{"compound": "Bi4O4Se3", "space_group": "Amm2", "method": "r2SCAN shifted to the HSE06 gap", "real part of the refractive index for E ∥ a at 589 nm": 4.74, "n_b(589 nm)": 3.77, "n (E ∥ c, λ = 589 nm)": 3.30}
{"compound": "Pu3Na4AsS8", "space_group": "R-3m", "method": "r2SCAN shifted to the HSE06 gap", "refractive index for 589 nm light polarised normal to the c axis": 2.92, "n (E ∥ c, λ = 589 nm)": 2.37}
{"compound": "VLiPO4", "space_group": "Cmcm", "method": "r2SCAN+U shifted to the HSE06 gap", "real part of the refractive index for E ∥ a at 589 nm": 1.73, "n_b(589 nm)": 1.74, "n (E ∥ c, λ = 589 nm)": 1.78}
{"compound": "Pb3SI3Br", "space_group": "P21/m", "method": "r2SCAN shifted to the HSE06 gap with spin–orbit coupling", "n(589 nm) at 15° from c": 2.93, "589 nm refractive index along an indicatrix axis inclined at 24° to a": 3.09, "n_b(589 nm)": 3.13}